First-principles data

[DD-r2SCANH with spin-orbit coupling] sodium copper telluride (NaCuTe) (P6_3/mmc): excess of the least direct gap over the band gap by DD-r2SCANH = 0.00 eV